wurtzite GaN (space group P63mc), S on N's site next to Zn on Ga's site, in its lowest form at each charge by HSE06 (remark: not checked against measurements) → lowest principal value of the elastic dipole (positive if it expands the crystal) (charge 0) 15.7 eV, middle principal value of the elastic dipole (positive if it expands the crystal) (charge 0) 16.5 eV, highest principal value of the elastic dipole (positive if it expands the crystal) (charge 0) 17.2 eV
W(110)/a-Al2O3/W(110) MIM structure with 6.2 added oxygen atoms per nm², O vacancy (1.4 Å outside the electrode's outer plane; nearest its centre are W at 1.9 Å, Al at 2.0 Å and W at 2.1 Å) in a stack by PBEsol on r2SCAN geometries (remark: atoms' shifts narrowly missed their lab check; one small model of the interface; the stack has a lower, rebuilt form) → initial-state O 1s binding-energy shift caused by the defect (one atom 3.3 Å from the defect's centre, the higher in value of 2 sorts there) 0.05 eV, initial-state O 1s binding-energy shift caused by the defect (one atom 3.4 Å from the defect's centre) -0.03 eV, initial-state Al 2p binding-energy shift caused by the defect (one atom 3.6 Å from the defect's centre) 0.00 eV, initial-state W 4f binding-energy shift caused by the defect (one atom 3.6 Å from the defect's centre) -0.06 eV
(111) face of Ge with one Ge–H bond per top-layer atom, ordered monolayer of the alkyne C14H26 (Ge-H* + R-C≡CH → Ge-CH=CHR*, R = dodecyl), packing density 4.81 molecules/nm², 2 per supercell by rev-vdW-DF2 (remark: this kind of calculation missed its lab check; such changes were mostly too negative) → change in work function on coating (the step in the vacuum level, with no band bending) -1.09 eV
orthorhombic IrSi (space group Pnma), vacancy-assisted zinc migration, Si-substitutional, in a pair with V_Si, axes chosen so that c > a > b by r²SCAN → Bader charge of Zn (at the transition state) 0.45 e, magnetic moment of Zn (at the transition state) 0 μB, relaxation volume (at the transition state) 0.3 Å³, shortest Zn-Si distance (at the transition state) 2.37 Å, shortest Zn-Ir distance (at the transition state) 2.46 Å
AlN, substitutional osmium impurity at the aluminum site (OsAl), charge -2, spin 3/2, about C3v symmetry, nucleus: N with 4 Al at 1.87 to 1.91 Å, 3.51 Å from the atom with the most spin, mean of 6 alike by PBEsol on HSE06 geometries → isotropic ¹⁴N hyperfine coupling a 1.57 MHz, axial ¹⁴N hyperfine coupling b (A∥ = a + 2b) 0.28 MHz, quadrupole coupling eQVzz/h of ¹⁴N -0.10 MHz, net spin on the atom (in its Voronoi cell) 0.022 electrons
In2O3 (amorphous), In atom (with a share of the trapped electrons; neighbours O at 2.09, 2.21, 2.30 and 2.38 Å; nearest metal In at 3.06 Å; 1.84 Å from the defect) at an O vacancy with one H 2.8 Å away (charge -1; as H on metal; the missing O was bonded to 4 In; the metals nearest to the vacant site are In at 1.8 Å, In at 2.1 Å, In at 2.1 Å, In at 2.6 Å and In at 3.7 Å) by HSE06 ΔSCF on r2SCAN geometries (remark: not checked against measurements; a learned potential made the glass; it may ionize in a larger cell; metals trap two of the electrons, and in HSE06 such forms are almost never as stable as charge +1; without the cell's charged background, about 0.2 eV higher per unit of positive charge) → core-level In 3d binding-energy shift (relative to its element's mean in the defect-free film) -0.44 eV
(CH3)2NNH2* dissociation into N(CH3)2* and NH2* on Mo(110) with 2.9 preadsorbed (CH3)3CN per nm², periodic surface cell of 1.75 square nanometres by optB88-vdW//rev-vdW-DF2 (remark: the same calculation in rev-vdW-DF2 missed its lab check on clean surfaces' barriers; any barrier to entering the layer is left out) → energy of the transition state relative to the gas-phase reactant -0.27 eV
clean Ni(111) single-crystal surface, ordered monolayer of the phosphonic acid C18H39O3P (R-PO(OH)2 → RPO3H* + ½ H2, R = octadecyl), packing density 4.81 molecules/nm², 1 per supercell by rev-vdW-DF2 (remark: this kind of calculation missed its lab check) → monolayer thickness (from the uncoated surface's top atom to the molecules', not counting H) 22.8 Å